{"compound": "Ta5In11", "space_group": "P4mm", "method": "MACE-MPA-0 (machine-learned potential)", "ΔHf [eV per atom]": 0.30}
{"compound": "CaAt2", "space_group": "P-3m1", "system": "+3% (0001) biaxial strain, out-of-plane dimension fixed", "method": "GGA-PBEsol", "electron band mass [m0]": 0.22}